First-principles data

SiO2/Si0.75Ge0.25(001) interface with the Si0.75Ge0.25 strained to Si, Si dangling bond (backed by two Si and one Ge, a model of the Pb1 centre) near the interface, 1.0 Å into the Si0.75Ge0.25 from interface 1, total charge 0, reaction: Si• + H2O → Si-OH + H by HSE06 + transition-state theory with a kT/h prefactor (remark: one path at one site in one model; the released atom ends up bonded, not free; not checked against measurements) -> decadic logarithm of the forward rate constant in 1/s, corrected for zero-point energy, at 125 °C -10.6, decadic logarithm of the forward rate constant in 1/s, corrected for zero-point energy, at 400 °C -0.8, zero-point-corrected log10 of the reverse reaction rate in s⁻¹ at 125 °C -10.4, zero-point-corrected log10 of the reverse reaction rate in s⁻¹ at 400 °C -0.7
a Si dangling bond (backed by two N and one O) near the interface of Si4O5N2 on Si(001), 1.9 Å into the amorphous Si4O5N2 from interface 1, total charge 0, reaction: Si• + HCl → Si-Cl + H by LC-ωPBE + transition-state theory with a kT/h prefactor (remark: one path at one site in one model; an end point may not be fully relaxed; not checked against measurements) -> decadic logarithm of the forward rate constant in 1/s, corrected for zero-point energy, at 125 °C 1.6, decadic logarithm of the forward rate constant in 1/s, corrected for zero-point energy, at 400 °C 6.4, zero-point-corrected log10 of the reverse reaction rate in s⁻¹ at 125 °C 1.9, zero-point-corrected log10 of the reverse reaction rate in s⁻¹ at 400 °C 6.6